DFT results

Mn2FeOsSi8 in #139 was studied in r2SCAN (remark: doubtful: the cell and its end members may not have kept one structure), where its energy of mixing from MnFeSi4 and MnOsSi4 in the P4/mmm structure equals 11.71 meV/atom.